| formula | space group | functional | formation energy [eV per atom] |
|---|---|---|---|
| AlTaW₂O₈ | P2/c, monoclinic | r2SCAN+U | -2.59 |
| Na2PbSnS4 | Pmn21 | r2SCAN+rVV10 | -0.89 |
| Ba2PAt | R-3m | r2SCAN+rVV10 | -1.61 |
| RbCoCrTe₃ | P2₁/m, monoclinic | r2SCAN+rVV10 | -0.54 |
| SrP₄ | P2₁/c, monoclinic | r2SCAN+rVV10 | -0.57 |
| CaTaO2N | P21/c | r²SCAN | -2.62 |
| Sc2PdCu | Fm-3m | r²SCAN | -0.58 |
| AgNiTe | P4/nmm, tetragonal | r²SCAN | -0.02 |
| BaVMo₂O₈ | P3̄m1, trigonal | r2SCAN+U | -2.37 |
| Ho₅Ni₂Bi | I4/mcm, tetragonal | r²SCAN | -0.52 |
| CeCu₄Al | Cmmm, orthorhombic | r²SCAN | -0.27 |
| Rb₅Tl₃O | Cmcm, orthorhombic | r²SCAN | -0.49 |